compound  system  functional  remark  mean ICOHP in the unmodified structure for the back bonds to S that remain intact when surface Mo binds 3 added Cl and is lifted [eV]  avg. intact Mo-S back-bond ICOHP (after modification, lifted surface Mo bonded to 3 added Cl) [eV]
Cl-decorated MoS2 single layer, 2.9 Cl adatoms per nm²  1.40 nm² cell  r2SCAN+rVV10  a rebuilt layer, which a real surface needn't reach; from a provisional projection; this coverage is unstable against its neighbours, or a lower structure was missed  -3.46  -3.92